DFT results

formula	case	method	remark	result
the sublimation Mg2(C8H17N2)4(s) → Mg2(C8H17N2)4(g) (C8H17N2 has SMILES CC[N-]C(C)=NC(C)(C)C)	molecular crystal, space group P21/c, 4 formula units per primitive cell, an ordered model of a disordered crystal	PBE0-D4//rev-vdW-DF2	the same calculation in rev-vdW-DF2 missed its lab check on differences between like compounds	static sublimation energy (no vibrations) 133.5 kJ/mol; sublimation enthalpy at 298 K (estimated as the static energy minus 2RT) 128.6 kJ/mol; D4 dispersion part of the static sublimation energy 174.6 kJ/mol
solid Pd(C11H21N2)2 (C11H21N2 has SMILES CC(=CC(C)=NC(C)C)[N-]C(C)C)	molecular solid, space group: P1̄, formula units per primitive cell: 2	r²SCAN+rVV10//rev-vdW-DF2	the same calculation in rev-vdW-DF2 missed its lab check on differences between like compounds	static sublimation energy (no vibrations) 145.3 kJ/mol; sublimation enthalpy at 298 K (estimated as the static energy minus 2RT) 140.3 kJ/mol
solid Gd(hmds)(C5Me5)2	molecular crystal, sp. gr. P3̄, Z(primitive) = 6, assumed isotypic with the La analogue	r²SCAN-D4//rev-vdW-DF2	the same calculation in rev-vdW-DF2 missed its lab check on differences between like compounds	static sublimation energy (no vibrations) 128.1 kJ/mol; sublimation enthalpy at 298 K (estimated as the static energy minus 2RT) 123.2 kJ/mol; D4 dispersion part of the static sublimation energy 95.7 kJ/mol
sublimation In2(dmae)2(Me)4(s) → In2(dmae)2(Me)4(g)	molecular crystal, space group Pna21	rev-vdW-DF2	this method missed its lab check on differences between like compounds; this functional's sublimation energies depend on the pseudopotentials	static sublimation energy (no vibrations) 120.4 kJ/mol; sublimation enthalpy at 298 K 115.9 kJ/mol; energy to separate the crystal into unrelaxed molecules 126.3 kJ/mol; energy change of a free molecule on relaxing from its shape in the crystal -5.8 kJ/mol
solid Pb(C₄H₁₀NS)₂ (C₄H₁₀NS has SMILES CN(C)CC[S-])	molecular P212121 phase with a 4-formula-unit primitive cell	rev-vdW-DF2	this method missed its lab check on differences between like compounds; this functional's sublimation energies depend on the pseudopotentials	static sublimation energy (no vibrations) 128.7 kJ/mol; sublimation enthalpy at 298 K 125.1 kJ/mol; energy to separate the crystal into unrelaxed molecules 136.3 kJ/mol; energy change of a free molecule on relaxing from its shape in the crystal -7.5 kJ/mol
solid Zr(C6H6NO)2(OiPr)2 (C6H6NO has SMILES Cc1cccc([O-])n1)	molecular crystal, sp. gr. P21/c, Z(primitive) = 8, assumed isotypic with the Ti analogue	PBE0-D4//rev-vdW-DF2	the same calculation in rev-vdW-DF2 missed its lab check on differences between like compounds	static sublimation energy (no vibrations) 119.4 kJ/mol; sublimation enthalpy at 298 K (estimated as the static energy minus 2RT) 114.5 kJ/mol; D4 dispersion part of the static sublimation energy 126.0 kJ/mol
solid Sr(C17H29)2(thf) (C17H29 has SMILES CC(C)(C)c1cc(C(C)(C)C)[c-](C(C)(C)C)c1)	molecular crystal, sp. gr. P21/c, Z(primitive) = 4, assumed isotypic with the Ba analogue	PBE0-D4//rev-vdW-DF2	the same calculation in rev-vdW-DF2 missed its lab check on differences between like compounds	static sublimation energy (no vibrations) 137.4 kJ/mol; sublimation enthalpy at 298 K (estimated as the static energy minus 2RT) 132.4 kJ/mol; D4 dispersion part of the static sublimation energy 162.4 kJ/mol
solid Lu(C5H4SiMe3)3 (C5H4SiMe3 has SMILES C[Si](C)(C)c1cc[cH-]c1)	molecular crystal, space group Pbca, 8 formula units per primitive cell	r²SCAN+rVV10//rev-vdW-DF2	the same calculation in rev-vdW-DF2 missed its lab check on differences between like compounds	static sublimation energy (no vibrations) 151.3 kJ/mol; sublimation enthalpy at 298 K (estimated as the static energy minus 2RT) 146.3 kJ/mol
sublimation Ga2(tBu)4(CH5N2)2(s) → Ga2(tBu)4(CH5N2)2(g) (CH5N2 has SMILES C[N-]N)	molecular lattice, sp. gr. P21/c, primitive-cell Z = 2, hypothetical packing borrowed from the Al congener, ordered version of a disordered structure	r²SCAN-D4//rev-vdW-DF2	the same calculation in rev-vdW-DF2 missed its lab check on differences between like compounds	static sublimation energy (no vibrations) 118.0 kJ/mol; sublimation enthalpy at 298 K 115.6 kJ/mol; D4 dispersion part of the static sublimation energy 84.2 kJ/mol
solid Cd(diglyme)(hfac)2	molecular solid, space group: P1̄, formula units per primitive cell: 4	r²SCAN+rVV10//rev-vdW-DF2	the same calculation in rev-vdW-DF2 missed its lab check on differences between like compounds	static sublimation energy (no vibrations) 160.2 kJ/mol; sublimation enthalpy at 298 K 154.1 kJ/mol
solid Cr(C8H10O2)(CO)3 (C8H10O2 has SMILES COc1cccc(OC)c1)	molecular solid, space group: Pnma, formula units per primitive cell: 8	rev-vdW-DF2	this method missed its lab check on differences between like compounds; the volume may be wrong, to judge by measurements; this functional's sublimation energies depend on the pseudopotentials	static sublimation energy (no vibrations) 124.1 kJ/mol; sublimation enthalpy at 298 K 118.3 kJ/mol; energy to separate the crystal into unrelaxed molecules 129.3 kJ/mol; energy change of a free molecule on relaxing from its shape in the crystal -5.2 kJ/mol
sublimation Zn2(C9H20N3)2(hmds)2(s) → Zn2(C9H20N3)2(hmds)2(g) (C9H20N3 has SMILES CCN(CC)C(=[N-])N(CC)CC)	molecular solid, space group: P1̄, formula units per primitive cell: 2	r²SCAN-D4//rev-vdW-DF2	the same calculation in rev-vdW-DF2 missed its lab check on differences between like compounds	static sublimation energy (no vibrations) 153.1 kJ/mol; sublimation enthalpy at 298 K (estimated as the static energy minus 2RT) 148.2 kJ/mol; D4 dispersion part of the static sublimation energy 120.0 kJ/mol
sublimation Zn(C4H7)2(s) → Zn(C4H7)2(g) (C4H7 has SMILES [CH-]=C(C)C)	chain structure, space group P21, 16 formula units per primitive cell	PBE0-D4//rev-vdW-DF2	the same calculation in rev-vdW-DF2 missed its lab check on differences between like compounds	static sublimation energy (no vibrations) 95.3 kJ/mol; sublimation enthalpy at 298 K (estimated as the static energy minus 2RT) 90.4 kJ/mol; D4 dispersion part of the static sublimation energy 87.1 kJ/mol
solid Co(C10H16)(C5Me5) (C10H16 has SMILES CC1=C(C)C(C)C(C)=C1C)	molecular crystal, space group Pbca, 8 formula units per primitive cell, hypothetical packing copied from the Rh analogue	r²SCAN-D4//rev-vdW-DF2	the same calculation in rev-vdW-DF2 missed its lab check on differences between like compounds	static sublimation energy (no vibrations) 93.8 kJ/mol; sublimation enthalpy at 298 K (estimated as the static energy minus 2RT) 88.9 kJ/mol; D4 dispersion part of the static sublimation energy 67.5 kJ/mol
sublimation 1/4 Na4(C8H6F6NO)4(s) → NaC8F6H6NO(g) (C8H6F6NO has SMILES C=CCN=C(C=C([O-])C(F)(F)F)C(F)(F)F)	crystalline molecular solid, P21/c, 4 formula units per primitive unit cell, crystallographic disorder removed in the model	PBE0-D4//rev-vdW-DF2	the same calculation in rev-vdW-DF2 missed its lab check on differences between like compounds	static sublimation energy (no vibrations) 148.6 kJ/mol; sublimation enthalpy at 298 K (estimated as the static energy minus 2RT) 143.6 kJ/mol
sublimation Ti2(thd)2(OiPr)6(s) → Ti2(thd)2(OiPr)6(g)	molecular crystal, sp. gr. P1̄, primitive cell with 1 formula unit, packing borrowed from the Hf analogue (hypothetical), fully ordered model of a disordered crystal	rev-vdW-DF2	this method missed its lab check on differences between like compounds; this functional's sublimation energies depend on the pseudopotentials	static sublimation energy (no vibrations) 203.4 kJ/mol; sublimation enthalpy at 298 K 201.5 kJ/mol; energy to separate the crystal into unrelaxed molecules 209.9 kJ/mol; energy change of a free molecule on relaxing from its shape in the crystal -6.5 kJ/mol
V(C₅H₅)₂F(cr)	molecular solid, space group: P2/c, formula units per primitive cell: 4	rev-vdW-DF2	this method missed its lab check on differences between like compounds; this functional's sublimation energies depend on the pseudopotentials	static sublimation energy (no vibrations) 105.9 kJ/mol; sublimation enthalpy at 298 K 99.5 kJ/mol; energy to separate the crystal into unrelaxed molecules 108.9 kJ/mol; energy change of a free molecule on relaxing from its shape in the crystal -3.0 kJ/mol